crystal; system; functional; remark; result
bare Cu(111); "band of the C-C stretch of CH bonded to two C and Ru (the lower in wavenumber of 2 such; one mode per cell) at the reacting site after the step RuCp2 → Ru(C5H5)* + C5H5*, 0.9 nm² cell"; GGA-PBEsol; "not checked against measurements; the product may have lower forms"; infrared intensity (per cell, field normal to the surface) 9.5 km/mol
α-cristobalite SiO2(101) with 4.9 single silanols per nm²; band of the torsion of OH bonded to Si (one mode per cell) at the reacting site before the step Zn-O-H* + Hf(NMe2)4 → Zn-O-Hf(NMe2)3* + HNMe2 (earlier: ZnMe2 binds at O-H and loses Me as CH4, then H2O replaces the grafted group's Me with OH, releasing CH4), 1.6 nm² cell; r2SCAN+rVV10; not checked against measurements; infrared intensity (per cell, field normal to the surface) 0.4 km/mol
amorphous InGaZnO4 with 6.9 OH per nm²; "band of the rock of CH3 bonded to Al (the higher in wavenumber of 2 such; 2 modes per cell) at the reacting site after the step O-H* + AlMe3 → O-AlMe2* + CH4, 1.2 nm² cell"; GGA-PBEsol; "not checked against measurements; one small patch, and a learned potential made the glass; the product may have lower forms; rough, from few k-points"; infrared intensity (per cell, summed over both in-plane directions) 250 km/mol
amorphous Si3N4 with 4.3 NH2 and 4.3 NH per nm²; band of the symmetric N-H stretch of weakly hydrogen-bonded NH2 bonded to Si (one mode per cell) at the reacting site after the step N-H* + SiMe3(NMe2) → N-SiMe3* + HNMe2, 1.2 nm² cell; rev-vdW-DF2; "not checked against measurements; one small patch, and a learned potential made the glass; the product may have lower forms"; infrared intensity (per cell, field normal to the surface) 3.3 km/mol